Calculated properties

Calculations on gaseous MoO(acac)2 (name: bis(acetylacetonato)oxomolybdenum) with binary-encounter-Bethe (BEB) theory on G0W0 levels//ωB97X-D3(BJ) (remark: not checked against measurements) yield a peak total electron-impact ionization cross section of 39.6 Å² and an electron energy at the peak of the ionization cross section of 79 eV. With binary-encounter-Bethe (BEB) theory on Hartree-Fock orbitals with an ωB97M-V threshold, we obtain for gaseous SbH(iPr)2 (name: hydridodiisopropylantimony) (remark: this method missed its lab check) a peak total electron-impact ionization cross section of 21.3 Å².